## low-density non-crystalline InGaZnO<sub>4</sub> (mass density 5.24 g/cm³), Zn atom (neighbours O at 1.90, 1.92 and 1.93 Å; H at 1.79 Å; nearest metal In at 2.94 Å; 1.79 Å from the defect) at interstitial H (charge -1; as H on metal; nearest metals Zn at 1.8 Å, In at 1.9 Å, In at 2.8 Å, Ga at 2.8 Å and In at 3.1 Å)
LAK on r2SCAN geometries results
remark: such values missed their lab check; a learned potential made the glass; usually not the lowest form at this charge
⁶⁷Zn NQCC (C_Q): 29.4 MHz
quadrupolar asymmetry: 0.42